DFT results

r²SCAN gives Mg on Hf's site next to Si on Hf's site in HfZrO4 (space group Pc) (polar orthorhombic phase, Hf and Zr in alternate (001) planes, charge -2) (remark: such values missed their lab check, which had only other elements) an initial-state Zr 3d core-level shift ΔE$_B$ with respect to the perfect crystal for the atom at 3.1 Å from the defect centre of -0.06 eV and an initial-state Zr 3d core-level shift ΔE$_B$ with respect to the perfect crystal for the atom at 3.4 Å from the defect centre of -0.57 eV.